formula, system, theory, remark, result
hydroxylated β-Ga2O3(010) with a terminal-OH coverage of 5.8 per nm² and a bridging-OH coverage of 5.8 per nm², "reaction O-H* + Zr(NMe2)4 → O-Zr(NMe2)3* + HNMe2 (first ligand exchange), cell cross-section 1.37 nm² parallel to the surface", r²SCAN+rVV10, not checked against measurements; a surface atom is also pulled from its site; other bonds change too, energy change on going from the separated reactants to the separated products -1.72 eV; desorption energy of the gaseous product 0.97 eV
the reaction CH2CCHC* → CH2C* + CHC* on Ir(111) precovered with 3.9 N per nm², 1.03 nm² cell, RPBE//rev-vdW-DF2, not checked against measurements, "surface reaction energy ΔE, each adsorbate in its own cell 0.40 eV"
"Si(110), with one H on each top Si atom", "etch step (*Si)(*SiH)SiBr2 + Br2(g) → (*Si)SiBr3 + *SiHBr (Br2 breaking the Si-Si chain bond; once the site has reacted with 1 HBr), 1.25 nm² cell", HSE06-D3(BJ)//r²SCAN+rVV10, "not checked against measurements; a ligand bridges two atoms, which the equation doesn't show", reaction energy from separated reactants to product -0.24 eV
the reaction SiH3CH3* → SiH2CH3* + H* on Si/Ti-terminated Ti5Si3(0001), -, rev-vdW-DF2, not checked against measurements; the program warned about an electronic state, "surface reaction energy ΔE, each adsorbate in its own cell -1.05 eV"
Ge(001) 2×1 surface without co-adsorbates, "reaction I* + H* → HI(g) (recombinative desorption) at the two atoms of one dimer (Ge-I and Ge-H), cell cross-section 2.56 nm² parallel to the surface", r²SCAN+rVV10, not checked against measurements, ΔE to the non-interacting products (reaction energy) 2.24 eV
the reaction Hf(NH2)CpCl2* → Hf(NH2)CpCl* + Cl* on Hf/N-terminated HfN(100), -, RPBE//rev-vdW-DF2, this method puts whole depositions too far uphill, "surface reaction energy ΔE, each adsorbate in its own cell -0.21 eV"
Co(PF3)3* → Co(PF3)2* + PF3* on Co(0001), -, RPBE//rev-vdW-DF2, this method puts whole depositions too far uphill; a bond is so stretched that an adsorbate may be little more than its pieces; a ligand is bound by another atom than usual, "surface reaction energy ΔE, each adsorbate in its own cell -0.28 eV"
"(-111) surface of monoclinic HfO2, hydroxylated with 2.3 terminal and 2.3 bridging OH per nm²", "reaction O-H* + SiMeCl3 → O-SiMeCl2* + HCl (first ligand exchange), calculated in a cell of 1.31 square nanometers", rev-vdW-DF2//r²SCAN+rVV10, not checked against measurements, "final-state energy with the by-product desorbed, referenced to the isolated reactants -0.80 eV; reaction energy ΔE at the best site sampled, with reactants and products at infinite separation -0.94 eV; relative energy of the adsorbed product state before desorption (separated reactants = 0) -1.35 eV; desorption energy of the gas-phase product 0.56 eV"